Relaxed structures from a DFT study of interstitial O near the interface of amorphous Al2O3 on amorphous InGa3Zn2O8

They can include metastable forms and reference structures, such as a clean host or a free molecule. Learned potentials proposed many of the starting structures, and made any amorphous part.

A periodic cell (Al52Ga30In10O159Zn20, charge -1, net moment 1 μB), relaxed in HSE06:
271
Lattice="11 0 0 0 11 0 0 0 25.3497" pbc="T T T"
Ga 8.384 3.927 0.225
O 7.873 9.347 0.246
O 0.292 9.901 0.287
In 2.543 3.89 0.39
Zn 7.546 0.292 0.693
Zn 3.617 0.685 0.683
O 5.646 7.183 0.765
Ga 5.553 5.223 0.94
Ga 9.596 9.078 0.933
Ga 3.444 7.323 0.98
O 3.696 5.458 1.119
O 5.802 3.17 1.197
O 8.961 5.477 1.159
In 10.986 6.188 1.245
O 1.523 7.715 1.186
O 8.992 2.847 1.6
O 0.357 0.998 1.742
O 2.984 2.311 1.674
Zn 10.94 2.883 1.658
O 3.295 10.129 1.751
Zn 1.454 9.697 1.892
O 8.995 10.537 2.147
O 6.291 0.337 2.186
O 9.886 7.793 2.338
O 0.74 4.483 2.351
Ga 6.058 2.082 2.612
O 3.935 7.817 2.74
O 6 5.487 2.78
Zn 8.322 6.401 2.784
Ga 10.302 0.384 3.136
O 7.264 7.986 3.123
Zn 8.689 3.657 3.282
Ga 5.622 7.272 3.269
Ga 2.833 2.02 3.453
Ga 3.861 9.882 3.458
In 7.299 9.996 3.467
O 0.389 9.842 3.596
O 7.294 2.421 3.934
O 4.664 2.525 3.854
Zn 4.785 4.56 3.902
O 0.97 6.735 3.891
Ga 10.73 8.082 3.965
O 2.876 0.362 4.139
Ga 1.27 4.825 4.079
O 10.012 1.824 4.293
O 8.693 5.218 4.315
Zn 2.829 7.133 4.288
O 5.431 9.763 4.385
O 1.767 2.957 4.57
O 3.113 5.202 4.655
O 2.968 8.919 5.003
O 8.628 10.656 4.953
O 5.13 7.207 5.107
Zn 1.616 10.34 5.125
Ga 8.308 1.498 5.216
Ga 5.475 2.432 5.565
O 5.904 4.235 5.615
O 10.043 8.009 5.632
O 0.529 4.698 5.816
Zn 10.685 2.921 5.875
Ga 4.63 8.838 5.947
O 6.643 1.14 6.116
In 7.798 4.963 6.218
Zn 4.801 5.856 6.384
O 8.749 2.837 6.499
In 2.436 3.846 6.511
Zn 10.756 6.331 6.606
O 4.037 2.421 6.731
In 9.109 9.55 6.703
O 0.608 10.281 6.709
O 4.538 10.428 6.972
O 7.084 9.155 7.215
O 0.949 2.483 7.448
Ga 6.305 10.8 7.384
O 9.194 5.695 7.461
O 1.347 7.049 7.492
O 6.303 6.005 7.619
O 3.635 5.067 7.708
O 4.225 8.032 7.742
Zn 1.458 0.608 7.793
Ga 0.873 8.742 7.795
O 8.849 0.24 8.079
Ga 4.424 1.902 8.445
O 10.119 8.813 8.436
In 8.027 2.204 8.485
Ga 3.857 9.764 8.64
O 6.107 1.154 8.69
Zn 2.901 6.682 8.7
In 6.166 7.801 8.762
O 3.136 0.706 8.866
Ga 5.425 4.812 8.911
O 7.106 3.985 9.016
O 2.051 9.471 8.956
Ga 0.364 2.757 9.223
Zn 8.775 5.151 9.25
O 9.639 3.225 9.518
O 4.462 3.283 9.643
O 5.479 9.685 9.601
O 0.258 0.871 9.67
O 1.597 3.965 9.842
Ga 9.578 10.967 9.797
O 4.826 6.277 9.911
O 7.8 7.241 9.902
Ga 9.506 7.896 9.895
O 10.159 6.256 10.298
Zn 1.949 0.048 10.381
O 8.198 1.039 10.537
Zn 6.264 0.244 10.566
O 2.234 6.89 10.718
Ga 3.056 3.323 10.829
O 9.756 9.473 10.945
In 0.759 5.418 11.239
O 2.979 9.801 11.387
O 2.398 1.736 11.505
In 9.141 2.665 11.641
Zn 7.701 6.341 11.709
Ga 4.271 6.387 11.703
O 5.258 1.059 12.011
O 3.484 4.652 12.037
Ga 2.168 8.31 11.972
O 10.957 3.61 12.058
O 8.155 4.518 12.074
O 5.941 6.942 12.323
Zn 3.688 0.107 12.624
O 10.267 1.127 12.753
Ga 1.058 1.526 12.813
Ga 9.778 9.075 12.798
O 8.378 7.875 12.879
O 3.426 7.456 13.043
O 0.564 8.328 12.983
Ga 6.121 1.936 13.34
O 0.634 5.679 13.335
O 1.93 0.049 13.546
O 7.967 2.187 13.463
Ga 6.616 8.22 13.509
O 5.934 3.732 13.629
O 6.331 10.004 13.689
Al 0.115 4.082 13.844
Al 7.789 4.126 13.764
Zn 4.051 4.163 13.785
O 1.343 2.809 14.031
Al 0.658 7.101 14.326
O 9.616 10.082 14.304
Ga 9.375 1.002 14.477
O 9.486 4.025 14.56
O 7.452 5.613 14.741
Al 3.706 7.491 14.87
O 5.331 1.372 14.979
O 4.154 5.685 15.07
O 5.681 7.584 15.06
O 3.298 9.301 15.117
Al 1.923 10.464 15.197
Al 6.3 10.858 15.2
O 2.048 6.816 15.32
O 10.251 7.359 15.301
O 3.258 3.432 15.532
O 7.835 0.627 15.604
Al 5.857 5.749 15.622
Al 8.731 6.489 15.692
O 10.514 1.91 15.809
Al 1.456 2.513 15.822
O 0.79 4.295 15.867
Al 2.491 5.132 15.879
O 8.14 8.163 15.942
Al 9.756 9.152 15.863
O 2.26 0.953 16.072
Al 4.763 2.677 16.144
O 0.585 9.662 16.08
Al 9.83 3.553 16.37
O 5.87 4.059 16.445
O 5.693 9.818 16.465
Al 6.529 8.202 16.691
Al 4.031 9.375 16.74
O 9 5.168 16.893
O 8.973 10.403 16.94
O 8.212 2.795 16.998
O 4.085 7.662 17.015
O 6.673 6.349 17.155
Al 8.184 1.034 17.404
Al 7.386 4.319 17.357
O 4.384 1.905 17.639
O 2.622 5.305 17.619
O 2.889 10.196 17.672
O 1.613 2.594 17.79
Al 1.108 9.624 17.829
Al 2.723 1.026 17.938
O 10.429 3.524 18.205
Al 2.926 6.978 18.153
O 6.658 0.589 18.286
O 1.487 7.95 18.252
Al 1.259 4.355 18.376
O 6.87 8.518 18.411
O 10.392 9.149 18.452
O 0.979 0.267 18.635
Al 0.004 1.865 18.64
O 9.431 1 18.747
O 0.21 5.755 18.672
Al 7.316 6.828 18.867
Al 9.545 5.077 18.965
Al 10.835 7.468 19.032
O 7.589 4.771 19.065
O 9.061 6.863 19.059
Al 5.266 1.537 19.169
Al 6.492 10.066 19.318
Al 9.538 10.35 19.437
O 3.52 0.941 19.668
O 4.845 9.369 19.689
O 3.577 6.803 19.77
O 6.041 2.932 20.112
O 2.008 4.264 20.089
O 6.074 6.453 20.09
O 8.027 9.997 20.234
O 0.617 1.939 20.321
Al 1.062 0.176 20.532
Al 6.252 4.715 20.505
O 5.855 0.487 20.606
Al 5.017 7.838 20.645
O 2.182 9.761 20.628
O 9.86 4.709 20.703
Al 3.869 10.483 20.671
Al 3.053 5.521 20.83
O 0.262 7.5 20.752
O 10.484 10.44 20.892
Al 1.458 3.068 21.282
Al 6.667 1.85 21.446
O 4.479 4.629 21.411
Al 0.143 5.822 21.557
Al 1.814 8.157 21.56
O 6.318 8.538 21.715
O 1.907 6.256 21.939
O 3.681 8.185 21.89
Al 7.691 9.532 21.903
O 8.337 2.345 21.987
O 7.272 4.882 22.037
Al 8.949 4.203 22.154
O 1.128 0.409 22.334
O 2.814 2.455 22.285
O 0.542 4.012 22.411
O 4.032 10.928 22.483
Al 10.719 10.193 22.647
Al 4.257 3.403 22.664
O 5.736 2.457 22.841
O 9.893 6.022 22.811
O 9.187 9.047 22.751
O 7.214 0.063 22.874
Al 2.609 0.826 23.065
O 0.911 8.837 23.068
Al 6.662 5.774 23.446
Al 8.517 1.333 23.457
O 5.092 6.398 23.506
Al 4.315 7.926 23.482
Al 5.489 10.795 23.52
Al 9.342 7.469 23.564
O 10.03 0.482 23.909
O 9.335 3.768 23.947
Al 0.095 3.991 24.071
O 7.673 7.101 24.059
O 5.459 9.152 24.192
O 4.142 3.492 24.424
O 2.978 8.027 24.642
O 2.179 0.569 24.719
Al 5.79 2.584 24.762
O 6.716 4.58 24.832
Al 1.144 8.393 24.794
O 5.186 0.863 24.893
O 7.595 1.898 24.868
O 0.985 5.16 25.025
O 10.354 7.706 25.008
O 0.581 2.611 25.071
Al 6.661 8.18 25.073
Al 0.461 0.763 25.224

A periodic cell (Al52Ga30In10O159Zn20, charge -2), relaxed in HSE06:
271
Lattice="11 0 0 0 11 0 0 0 25.3497" pbc="T T T"
Ga 8.402 3.93 0.224
O 7.885 9.334 0.236
O 0.301 9.9 0.29
In 2.559 3.883 0.378
Zn 7.537 0.274 0.669
Zn 3.627 0.677 0.66
O 5.66 7.182 0.73
Ga 5.569 5.227 0.93
Ga 9.607 9.076 0.932
Ga 3.456 7.323 0.972
O 3.712 5.458 1.098
O 8.977 5.491 1.144
O 5.814 3.166 1.188
In 0.007 6.191 1.246
O 1.54 7.719 1.182
O 9.016 2.861 1.603
O 0.361 0.993 1.741
O 2.998 2.303 1.662
Zn 10.962 2.881 1.656
O 3.301 10.127 1.737
Zn 1.457 9.709 1.899
O 9.006 10.536 2.139
O 6.301 0.332 2.176
O 9.905 7.796 2.339
O 0.755 4.484 2.351
Ga 6.079 2.078 2.603
O 3.957 7.816 2.725
O 6.012 5.492 2.766
Zn 8.339 6.396 2.782
Ga 10.306 0.385 3.145
O 7.281 7.987 3.104
Zn 8.723 3.647 3.299
Ga 5.64 7.276 3.27
Ga 2.852 2.018 3.445
Ga 3.87 9.88 3.445
In 7.318 9.996 3.463
O 0.401 9.847 3.607
O 4.683 2.518 3.844
O 7.317 2.413 3.918
Zn 4.804 4.554 3.893
O 0.978 6.736 3.886
Ga 10.74 8.085 3.975
O 2.883 0.357 4.125
Ga 1.289 4.822 4.08
O 10.024 1.839 4.296
O 8.697 5.22 4.316
Zn 2.84 7.134 4.27
O 5.446 9.75 4.359
O 1.792 2.958 4.564
O 3.131 5.21 4.624
O 8.665 10.656 4.936
O 2.986 8.918 4.984
O 5.153 7.206 5.098
Zn 1.64 10.344 5.148
Ga 8.316 1.493 5.216
Ga 5.485 2.42 5.563
O 5.918 4.224 5.602
O 10.044 8.004 5.637
O 0.539 4.697 5.813
Zn 10.675 2.93 5.916
Ga 4.65 8.839 5.934
O 6.646 1.11 6.08
In 7.801 4.97 6.228
Zn 4.802 5.848 6.362
O 8.742 2.835 6.499
In 2.43 3.813 6.519
Zn 10.769 6.331 6.627
O 4.049 2.414 6.724
In 9.133 9.56 6.713
O 0.625 10.269 6.725
O 4.55 10.437 6.943
O 7.101 9.157 7.191
Ga 6.314 10.798 7.394
O 0.948 2.48 7.468
O 9.212 5.672 7.469
O 1.357 7.06 7.506
O 6.304 6.009 7.6
O 3.633 5.056 7.666
O 4.232 8.045 7.716
Ga 0.886 8.747 7.844
Zn 1.415 0.588 7.881
O 8.867 0.25 8.077
Ga 4.432 1.919 8.448
In 8.054 2.224 8.503
O 10.128 8.835 8.464
Ga 3.865 9.777 8.611
O 6.127 1.191 8.658
Zn 2.918 6.666 8.689
In 6.167 7.805 8.752
O 3.167 0.703 8.863
Ga 5.424 4.814 8.901
O 7.109 4.004 9.021
O 2.07 9.492 8.991
Ga 0.384 2.769 9.271
Zn 8.782 5.188 9.284
O 9.651 3.248 9.525
O 5.513 9.725 9.536
O 4.445 3.303 9.639
O 0.289 0.868 9.668
O 1.597 4.027 9.82
O 4.758 6.282 9.844
Ga 9.605 10.986 9.807
O 7.808 7.245 9.88
Ga 9.503 7.935 9.937
O 10.184 6.302 10.289
Zn 2.115 0.101 10.475
Zn 6.268 0.3 10.535
O 8.218 1.067 10.519
O 2.229 6.921 10.74
Ga 3.03 3.35 10.834
O 9.748 9.506 10.981
In 0.749 5.445 11.27
O 3.063 9.757 11.437
O 2.286 1.801 11.454
Ga 4.165 6.439 11.646
In 9.148 2.704 11.659
Zn 7.627 6.418 11.734
O 5.215 1.105 11.925
O 10.938 3.657 12.05
O 3.443 4.685 12.03
Ga 2.105 8.34 12.019
O 8.184 4.624 12.07
O 5.845 7.087 12.146
O 10.28 1.132 12.784
Ga 1.116 1.429 12.865
O 8.226 8.048 12.859
Ga 9.721 9.132 12.864
Zn 4.035 10.692 12.853
O 0.488 8.333 13.019
O 3.342 7.44 13.057
Ga 6.056 2.072 13.2
O 7.912 2.234 13.366
O 0.579 5.691 13.367
O 5.931 3.853 13.512
Ga 6.444 8.277 13.467
O 5.939 10.088 13.599
O 2.027 10.979 13.556
Al 0.094 4.067 13.849
Al 7.78 4.205 13.754
Zn 4.069 4.258 13.789
O 1.301 2.771 14.032
Al 0.585 7.097 14.384
O 9.616 10.121 14.398
Ga 9.344 1.058 14.486
O 9.457 3.946 14.548
O 7.453 5.673 14.752
O 5.254 1.513 14.865
Al 3.686 7.477 14.863
O 5.556 7.588 14.9
Al 6.207 0.029 15.08
O 4.12 5.685 15.118
O 3.37 9.303 15.122
Al 1.99 10.451 15.234
O 2.008 6.833 15.335
O 10.206 7.369 15.398
O 7.764 0.696 15.529
O 3.221 3.448 15.518
Al 5.85 5.942 15.683
Al 1.483 2.527 15.816
O 0.774 4.29 15.844
O 10.493 1.881 15.856
Al 2.467 5.145 15.877
Al 8.606 6.542 15.859
O 8.138 8.257 15.931
Al 9.81 9.189 15.963
O 2.283 0.963 16.066
Al 4.747 2.755 16.131
O 0.62 9.681 16.119
Al 9.818 3.537 16.375
O 5.845 4.118 16.427
O 5.784 9.966 16.412
Al 4.188 9.29 16.733
O 9.072 5.14 16.91
O 8.181 2.809 17.009
O 4.094 7.586 16.99
Al 7.282 9.246 17.034
O 6.879 6.259 17.152
O 8.743 10.227 17.248
Al 7.374 4.372 17.339
Al 8.169 1.035 17.381
O 4.426 1.906 17.609
O 2.622 5.271 17.622
O 2.989 10.163 17.608
O 1.65 2.593 17.775
Al 2.772 1.002 17.899
Al 1.216 9.583 17.854
Al 2.977 6.929 18.145
O 10.472 3.526 18.202
O 1.568 7.91 18.285
O 6.669 0.544 18.36
Al 1.268 4.338 18.384
O 10.53 9.111 18.481
O 1.062 0.258 18.6
Al 0.056 1.864 18.584
O 6.898 8.592 18.568
O 9.493 1.04 18.667
O 0.241 5.743 18.717
Al 7.326 6.856 18.812
Al 9.555 5.071 18.935
O 9.081 6.876 19.007
Al 10.89 7.454 19.042
O 7.626 4.734 19.087
Al 5.284 1.528 19.154
Al 9.534 10.348 19.271
O 3.556 0.93 19.646
Al 6.476 10.093 19.591
O 4.8 9.383 19.681
O 3.629 6.769 19.768
O 6.048 2.929 20.108
O 2.039 4.247 20.096
O 6.117 6.468 20.078
O 0.645 1.935 20.282
O 8.107 10.118 20.28
Al 1.048 0.17 20.482
Al 6.312 4.721 20.469
Al 5.023 7.838 20.605
O 2.165 9.746 20.612
O 5.86 0.505 20.676
O 9.874 4.719 20.696
Al 3.824 10.471 20.665
Al 3.085 5.5 20.829
O 0.271 7.487 20.776
O 10.486 10.438 20.82
Al 1.475 3.045 21.269
Al 6.695 1.886 21.438
O 4.513 4.622 21.417
Al 0.168 5.803 21.538
Al 1.823 8.143 21.554
O 6.358 8.677 21.567
O 1.936 6.242 21.934
O 3.7 8.187 21.874
Al 7.777 9.572 21.91
O 8.361 2.349 21.988
O 7.301 4.873 22.029
Al 8.979 4.195 22.143
O 1.135 0.415 22.294
O 2.834 2.446 22.281
O 0.554 3.984 22.402
O 4.022 10.914 22.476
Al 10.742 10.195 22.58
Al 4.279 3.391 22.652
O 9.24 9.036 22.75
O 5.761 2.451 22.846
O 9.941 5.998 22.827
O 7.261 0.055 22.915
Al 2.606 0.818 23.049
O 0.939 8.848 23.061
Al 6.688 5.763 23.43
Al 8.543 1.342 23.462
O 5.133 6.424 23.461
Al 4.313 7.926 23.47
Al 5.51 10.796 23.478
Al 9.383 7.455 23.554
O 10.057 0.486 23.894
O 9.349 3.756 23.947
O 7.698 7.106 24.014
Al 0.108 3.995 24.063
O 5.489 9.143 24.135
O 4.161 3.486 24.415
O 2.991 8.028 24.636
O 2.179 0.562 24.704
Al 5.805 2.572 24.758
O 6.734 4.59 24.829
Al 1.155 8.405 24.789
O 5.203 0.846 24.876
O 7.612 1.902 24.874
O 1.003 5.157 25.023
O 10.375 7.704 25.008
Al 6.678 8.173 25.037
O 0.598 2.612 25.069
Al 0.462 0.76 25.214

A periodic cell (Al52Ga30In10O159Zn20, charge -2), relaxed in HSE06:
271
Lattice="11 0 0 0 11 0 0 0 25.3497" pbc="T T T"
Ga 8.388 3.93 0.218
O 7.869 9.333 0.241
O 0.286 9.894 0.289
In 2.553 3.875 0.365
Zn 3.607 0.676 0.645
Zn 7.512 0.264 0.664
O 5.667 7.183 0.777
Ga 5.557 5.219 0.919
Ga 9.591 9.07 0.931
Ga 3.427 7.318 0.959
O 3.7 5.455 1.087
O 5.804 3.151 1.181
O 8.959 5.483 1.154
In 10.984 6.186 1.237
O 1.517 7.711 1.171
O 8.997 2.853 1.593
Zn 10.95 2.877 1.644
O 0.349 0.989 1.727
O 2.981 2.302 1.661
O 3.285 10.139 1.744
Zn 1.447 9.701 1.889
O 8.997 10.524 2.149
O 6.297 0.329 2.185
O 9.897 7.79 2.345
O 0.72 4.484 2.362
Ga 6.072 2.076 2.602
O 3.931 7.817 2.713
O 6.002 5.474 2.761
Zn 8.333 6.399 2.79
Ga 10.305 0.38 3.132
O 7.273 7.981 3.13
Ga 5.625 7.269 3.216
Zn 8.708 3.653 3.282
Ga 2.841 2.02 3.446
Ga 3.859 9.891 3.447
In 7.313 9.992 3.471
O 0.399 9.845 3.607
O 4.676 2.519 3.846
O 7.308 2.415 3.925
Zn 4.799 4.555 3.898
O 0.985 6.738 3.901
Ga 10.743 8.083 3.976
O 2.874 0.364 4.138
Ga 1.276 4.826 4.083
O 10.027 1.827 4.291
O 8.703 5.214 4.318
Zn 2.851 7.13 4.276
O 5.434 9.767 4.366
O 1.777 2.956 4.568
O 3.124 5.197 4.638
O 2.977 8.922 4.988
O 8.654 10.654 4.952
O 5.125 7.207 5.069
Zn 1.628 10.343 5.15
Ga 8.325 1.496 5.213
Ga 5.496 2.429 5.557
O 5.928 4.232 5.606
O 10.064 8.012 5.648
O 0.547 4.702 5.827
Zn 10.704 2.919 5.896
Ga 4.642 8.841 5.924
O 6.659 1.129 6.1
In 7.82 4.962 6.232
Zn 4.825 5.861 6.358
O 8.766 2.837 6.496
In 2.449 3.83 6.514
Zn 10.785 6.339 6.635
O 4.062 2.422 6.726
In 9.154 9.568 6.722
O 0.642 10.267 6.748
O 4.561 10.432 6.951
O 7.123 9.166 7.21
Ga 6.324 10.802 7.389
O 0.97 2.484 7.47
O 9.218 5.693 7.474
O 1.362 7.06 7.547
O 6.319 6.023 7.602
O 3.662 5.065 7.678
O 4.244 8.044 7.719
Zn 1.436 0.596 7.887
Ga 0.9 8.752 7.875
O 8.896 0.256 8.085
Ga 4.449 1.921 8.446
In 8.067 2.216 8.497
O 10.138 8.846 8.49
Ga 3.882 9.775 8.621
O 6.137 1.18 8.674
Zn 2.947 6.675 8.696
In 6.189 7.815 8.745
O 3.184 0.704 8.87
Ga 5.438 4.823 8.898
O 7.122 4.003 8.992
O 2.092 9.484 9.024
Ga 0.398 2.772 9.263
Zn 8.805 5.175 9.278
O 9.665 3.247 9.523
O 4.465 3.302 9.643
O 5.519 9.714 9.559
O 0.31 0.872 9.681
O 1.604 4.037 9.824
Ga 9.628 10.981 9.816
O 4.799 6.289 9.877
O 7.807 7.255 9.907
Ga 9.506 7.937 9.954
O 10.185 6.302 10.309
Zn 2.147 0.103 10.492
Zn 6.278 0.297 10.549
O 8.233 1.062 10.524
Ga 3.043 3.357 10.822
O 2.274 6.924 10.781
O 9.755 9.503 11.005
In 0.767 5.457 11.274
O 2.312 1.811 11.46
O 3.102 9.768 11.466
In 9.166 2.688 11.652
Ga 4.184 6.431 11.674
Zn 7.645 6.386 11.725
O 5.266 1.052 11.999
O 3.462 4.678 12.035
Ga 2.147 8.353 12.046
O 10.937 3.68 12.057
O 8.15 4.576 12.052
O 5.869 6.999 12.267
O 10.292 1.136 12.78
Ga 1.122 1.449 12.858
O 8.27 7.995 12.875
Ga 9.749 9.117 12.886
Zn 4.059 10.672 12.906
O 0.53 8.349 13.033
O 3.403 7.473 13.097
Ga 6.093 1.987 13.31
O 7.946 2.228 13.396
O 0.632 5.708 13.374
Ga 6.507 8.242 13.497
O 5.921 3.78 13.61
O 2.001 10.984 13.552
Al 7.791 4.155 13.74
O 5.959 10.012 13.689
Al 0.115 4.09 13.85
Zn 4.028 4.178 13.78
O 1.323 2.792 14.025
Al 0.617 7.12 14.396
O 9.58 10.113 14.398
Ga 9.34 1.038 14.485
O 9.473 4.004 14.543
O 7.449 5.64 14.718
O 5.261 1.407 14.941
Al 3.684 7.483 14.909
O 4.138 5.685 15.084
O 5.656 7.579 15.05
O 3.28 9.298 15.146
Al 1.887 10.459 15.224
Al 6.242 10.914 15.212
O 10.205 7.378 15.35
O 2.03 6.824 15.365
O 7.773 0.67 15.523
O 3.235 3.44 15.513
Al 5.855 5.733 15.606
Al 8.688 6.527 15.728
O 10.503 1.91 15.817
Al 1.43 2.512 15.819
O 0.779 4.3 15.84
Al 2.469 5.126 15.878
O 8.081 8.202 15.945
Al 9.654 9.26 16.042
O 2.242 0.956 16.071
Al 4.729 2.689 16.139
O 0.561 9.673 16.13
Al 9.799 3.545 16.363
O 5.859 4.053 16.431
O 5.673 9.831 16.46
Al 6.478 8.196 16.696
Al 4.022 9.38 16.765
O 8.979 5.161 16.878
O 8.197 2.776 16.964
O 4.131 7.66 17.018
O 6.679 6.334 17.133
Al 7.381 4.289 17.349
O 8.911 10.31 17.298
Al 8.171 0.971 17.362
O 4.347 1.93 17.636
O 2.646 5.272 17.618
O 2.891 10.207 17.693
O 1.6 2.606 17.78
Al 2.689 1.038 17.938
Al 1.141 9.582 17.87
O 6.596 0.602 18.25
O 10.425 3.547 18.183
Al 2.991 6.933 18.155
O 1.577 7.901 18.254
Al 1.273 4.34 18.384
O 6.8 8.475 18.414
O 0.957 0.281 18.602
Al 10.957 1.882 18.637
O 10.544 9.067 18.556
O 0.23 5.733 18.685
O 9.378 1.123 18.781
Al 7.324 6.811 18.857
Al 9.552 5.068 18.959
O 9.071 6.846 19.045
O 7.586 4.756 19.056
Al 10.895 7.43 19.057
Al 5.249 1.536 19.153
Al 9.466 10.338 19.162
Al 6.475 10.069 19.267
O 3.509 0.946 19.661
O 4.825 9.368 19.674
O 3.628 6.76 19.773
O 6.033 2.928 20.107
O 2.028 4.256 20.098
O 6.102 6.443 20.107
O 8.012 9.977 20.148
O 0.615 1.948 20.302
Al 0.978 0.157 20.481
Al 6.264 4.702 20.498
O 5.85 0.483 20.591
Al 5.034 7.839 20.627
O 2.143 9.751 20.603
Al 3.829 10.473 20.64
O 9.863 4.698 20.707
Al 3.074 5.506 20.848
O 0.284 7.447 20.78
O 10.393 10.456 20.804
Al 1.467 3.047 21.272
Al 6.676 1.831 21.419
O 4.495 4.612 21.433
Al 0.167 5.786 21.577
Al 1.811 8.146 21.558
O 6.312 8.548 21.711
Al 7.707 9.534 21.816
O 3.677 8.183 21.87
O 8.336 2.342 21.983
O 7.277 4.868 22.036
O 1.938 6.235 21.966
Al 8.944 4.173 22.144
O 1.089 0.39 22.29
O 2.811 2.425 22.28
O 0.56 3.996 22.41
O 4.012 10.903 22.46
Al 4.262 3.359 22.65
Al 10.676 10.178 22.552
O 9.174 9.025 22.707
O 7.222 0.051 22.837
O 5.742 2.42 22.83
O 9.921 6.002 22.833
Al 2.575 0.785 23.024
O 0.893 8.838 23.049
Al 8.511 1.309 23.437
Al 6.663 5.768 23.434
O 5.1 6.41 23.527
Al 9.346 7.463 23.542
Al 4.311 7.933 23.462
Al 5.491 10.781 23.473
O 10.02 0.461 23.89
O 9.334 3.757 23.943
O 7.68 7.089 24.045
Al 0.091 3.986 24.064
O 5.454 9.15 24.183
O 4.152 3.467 24.411
O 2.97 8.034 24.625
O 2.161 0.547 24.688
Al 5.797 2.554 24.748
O 6.72 4.576 24.824
Al 1.129 8.404 24.776
O 5.192 0.832 24.874
O 7.595 1.876 24.855
O 0.986 5.143 25.03
O 10.344 7.707 25.001
Al 6.659 8.169 25.047
O 0.579 2.598 25.057
Al 0.441 0.747 25.195
